When an orthorhombic Zr₃PtN(110) slab (Cmcm, no. 63) (slab thickness = 12.8 Å) is calculated with HISS, the calculated band gap is 0.00 eV.
When the (11-20) surface of Nb2GaN (P63/mmc) (7.8 Å film) is calculated with HSEsol, the calculated band gap is 0.00 eV.
We ran HISS on trigonal Zn₂Al₇ (P-31m, no. 162) and found that its calculated band gap is 0.00 eV.
When a tetragonal SrCuGaSi₂(100) slab (I-4m2, no. 119) (slab thickness = 8.5 Å) is calculated with HSEsol, the calculated band gap is 0.00 eV.
When tetragonal MgSc₂Pd₃ (P4/mmm, no. 123) is calculated with HSE06, the calculated band gap is 0.00 eV.
When a tetragonal Zr₂Ta₂Rh(110) slab (I4/mmm, no. 139) (slab thickness = 9.4 Å) is calculated with HSE06, the calculated band gap is 0.00 eV.
Experiment gives bulk TaSe2 (phase not stated) a band gap of 0 eV (a metal, no gap). We ran rVV10 on an atomically thin sheet of 4Ha-TaSe₂ (4-layer) and found that its calculated band gap is 0.00 eV.
When monoclinic La₂In₂Zn₂TeSe₅ (Pm, no. 6) is calculated with AM05+U, the calculated band gap is 1.08 eV.
We ran r²SCAN on trigonal RbKCd₂P₂ (P-3m1, no. 164) and found that its calculated band gap is 0.68 eV.
When an orthorhombic NbMoSi(001) slab (Pnma, no. 62) (slab thickness = 8.0 Å) is calculated with HSE12s, the calculated band gap is 0.00 eV.
When the (11-20) surface of PtPd2Ge4 (R-3m) (7.9 Å film) is calculated with r²SCAN, the calculated band gap is 0.00 eV.
When a monoclinic GdBiO₄(001) slab (P2₁/c, no. 14) (slab thickness = 11.6 Å) is calculated with PBEsol, the calculated band gap is 0.44 eV.
When a sheet of InGa5TeSe5 (Cm) (2 layers) is calculated with HSE12s, the calculated band gap is 2.17 eV.
When tetragonal Hf₂CoGe₂ (P4/mbm, no. 127) is calculated with HSE06, the calculated band gap is 0.00 eV.
We ran HSE06 on a tetragonal LaNiGeN(100) slab (P4/nmm, no. 129) (slab thickness = 3.8 Å) and found that its calculated band gap is 0.00 eV.
When a tetragonal BaCu₂Sb₂(100) slab (P4/nmm, no. 129) (slab thickness = 9.3 Å) is calculated with HSE06, the calculated band gap is 0.00 eV.